InGaZnO4 (amorphous, low density, 4.75 g/cm³), O atom (bonded to 1 In, 1 Ga and 1 Zn at 1.82 to 2.10 Å) (the higher in coupling of 2 such), undefected host, quenched structure no. 8
functional: LAK on r²SCAN geometries
remark: such values missed their lab check; a learned potential made the glass
quadrupole coupling C_Q of ¹⁷O: 5.50 MHz